lithium-doped ZnTe with a dopant concentration of 10^18.5 cm⁻³, annealed at 500 °C after growth at 1000 °C, an anion share of 1 and a hydrogen partial pressure of 10^−1 bar / r2SCAN / common logarithm of the number of holes per cubic centimeter: 19.49 / log₁₀ of the solubility C$_{sol}$ in cm⁻³: 20.75 / dopant supersaturation: -0.802 eV
Rb$_{2}$BaH$_{4}$ [I$\bar{4}$2d] / r2SCAN+rVV10 / calculated E$_{gap}$: 3.2 eV
BaCu$_{2}$O$_{2}$ [I4$_{1}$/amd] / r2SCAN+rVV10 / mass per unit volume: 6.08 g cm⁻³ / formation energy with respect to competing phases: 7 meV/atom / cohesion energy: 4.76 eV per atom
K$_{3}$TlI$_{4}$ [Pm$\bar{3}$m] / hybrid DFT (HSE06) / calculated smallest direct gap: 3.30 eV
Rh$_{3}$Ga$_{3}$Ge$_{4}$ [R$\bar{3}$m] / DFT (r2SCAN) / net magnetic moment μ: 0.0 μB/atom
La5P4Se [Immm], (001) surface / r2SCAN+rVV10 / work function: 2.7 eV
NaZnAlF$_{6}$ [Imma] / DFT (r2SCAN) / net magnetic moment μ: 0.0 μB/atom
Zn5TeSe4 [I-4] / r2SCAN+rVV10 / E$_{form}$: -0.8 eV per atom
RhSbS [Pmn2$_{1}$] / r2SCAN+rVV10 / cell volume per atom: 19 Å³ per atom
BaVN$_{2}$ [P4/nmm] / DFT (r2SCAN) / mass per unit volume: 5.82 g cm⁻³
TlScS$_{2}$ [R$\bar{3}$m] / r2SCAN+rVV10 / E$_{form}$: -1.6 eV per atom
NaSrBi$_{2}$O$_{6}$ [Pmc2$_{1}$], v$_{\mathrm{O}}^{0}$ center, at the O-rich extreme / DFT (PBEsol) / energy of formation: 1.0 eV